First-principles data

According to r²SCAN, rhombohedral Zr$_{15}$MoO$_6$N$_{18}$ [R3] has a shear modulus of 97 GPa and an elastic modulus of 251 GPa.
According to r²SCAN, the (0001) surface plane of trigonal Hf$_2$Hg$_2$N [P-3m1] has an E$_{vac}$ − E$_F$ of 4.65 eV.
According to a search for hops corrected in HSE06 (with a learned potential, which alone relaxed some or all structures), tetragonal HfZr$_2$O$_6$ [P4$_2$/nmc] (ion: Cu, by: interstitial, directions: 1) has a HSE06-calculated migration energy E$_m$ of Cu_i along the easiest route of 1.35 eV.
According to r2SCAN, against HSE06's band edges, a substitutional Li impurity at the Zn site in orthorhombic ZnGa$_2$GeN$_4$ [Pmn2$_1$] has an acceptor ionisation energy (E$_A$ − E$_V$) of 0.44 eV and an energy separation between the deepest defect level and the nearest band edge of 0.44 eV.
At the r2SCAN+rVV10 level, tetragonal GeSi$_4$C$_5$ [I-4] shows a compression modulus of 222 GPa.
According to HSE06, as a correction to r2SCAN+rVV10, the (001) surface plane of monoclinic Rb$_4$Bi$_2$Si$_2$O$_7$(CO$_3$)$_2$ [C2] (against: Si) has an ionization energy (HSE06) of 5.32 eV and a HSE06 electron affinity of 0.00 eV.
At the r2SCAN+rVV10 level, hexagonal Sr$_5$Bi$_3$ [P6$_3$/mcm] shows an average energy of a set of vacancies of 1.20 eV.
At the r²SCAN level, AlTi6O3 [R-3m] shows a net magnetic moment μ of 0.00 μB per atom.
According to r2SCAN+rVV10, tetragonal Cs$_2$GaReN$_4$ [I-4] has an E$_{form}$ of -0.53 eV atom⁻¹.
According to HSE06, calcium metagermanate garnet has a calculated VBM–CBM gap of 4.62 eV.
At the r2SCAN, against HSE06's band edges level, a substitutional Cr impurity at the Bi site in tetragonal bismuth sesquioxide (Bi$_2$O$_3$) [P-42$_1$c] shows an energy separation between the deepest defect level and the nearest band edge of 0.95 eV.
At the r2SCAN+rVV10 level, hexagonal BaW$_3$N$_6$ [P6$_3$/mcm] shows an E$_{form}$ of -0.47 eV atom⁻¹.
At the r²SCAN level, ZrNb2C2 [R-3m] shows a compression modulus of 228 GPa.
According to r²SCAN, cubic Na$_3$CaCuMo$_3$O$_{12}$ [Ia-3] has a theoretical density of 3.94 g cm⁻³, an energy relative to the most stable decomposition products of 65 meV atom⁻¹ and an E$_{coh}$ of 5.19 eV atom⁻¹.
According to r2SCAN+rVV10, monoclinic TlCuSc$_2$S$_4$ [P2/m] has an atomic volume of 20.4 Å3/atom.
According to r2SCAN+rVV10, orthorhombic RbGdZnSe$_3$ [Cmcm] has an atomic volume of 28.4 Å3/atom.
According to r²SCAN, orthorhombic Ni$_7$Ge$_3$ [Cmmm] has an E$_{form}$ of -0.20 eV atom⁻¹.
At the r²SCAN level, CoGe2 [I4/mcm] (remark: the magnetic order is undecided) shows a net magnetic moment μ of 0.00 μB per atom.
According to GGA-PBEsol, rhombohedral LaNi$_4$ [R-3m] has an atomic volume of 14.3 Å3/atom.
At the r2SCAN+U level, SrCa3Mn8O16 [Pm] shows a largest atomic magnetic moment of 3.38 μ_B, a μ_0M_s of 0.00 T and an energy change from FM to the most stable non-FM ordering of -35 meV per magnetic atom.
At the r2SCAN+rVV10 level, rhombohedral NaBi$_2$Te$_4$ [R-3m] shows an E$_{form}$ of -0.38 eV atom⁻¹.
According to HSE06, orthorhombic ZnMoPoO$_6$ [P2$_1$2$_1$2] has an E$_{form}$ of -1.50 eV atom⁻¹.
According to r²SCAN, the (112) surface of Sr2MgPt2 [Immm] has an E$_{vac}$ − E$_F$ of 2.90 eV.
At the r²SCAN level, the (310) surface plane of tetragonal ScHf$_5$Pd$_{16}$Si$_7$ [I4mm] shows a surface energy per unit area of 1.88 J m⁻².
According to r²SCAN, tetragonal Mn$_5$FeCr$_6$N$_{12}$ [P4mm] has a net magnetic moment μ of 0.00 μB per atom.
According to r²SCAN, monoclinic Be$_7$HgPo$_6$Te$_2$ [C2] has a compression modulus of 50 GPa.
At the r²SCAN level, rhombohedral Ti$_8$Ga$_2$C$_4$Bi$_3$ [R3m] (remark: the magnetic order is undecided) shows a net magnetic moment μ of 0.05 μB per atom.
According to r²SCAN, orthorhombic La$_3$SbO$_7$ [Cmcm] has an E$_{form}$ of -3.16 eV atom⁻¹.
According to r²SCAN, tetragonal TaZn$_2$Ga [P4/mmm] has an atomic volume of 14.8 Å3/atom.
At the r²SCAN level, orthorhombic nickel(IV) oxide (NiO$_2$) [Pnnm] shows a net magnetic moment μ of 0.00 μB per atom.
At the HSE06 level, tetragonal cadmium tin diarsenide (CdSnAs$_2$) [P-4m2] shows a calculated VBM–CBM gap of 0.00 eV. As measured, CdSnAs2 (chalcopyrite, I-42d) has a band gap of 0.26 eV (0 K).
According to r²SCAN, the (12-32) surface plane of rhombohedral K$_3$NaSn$_4$O$_6$ [R3] has a surface energy per unit area of 0.50 J m⁻².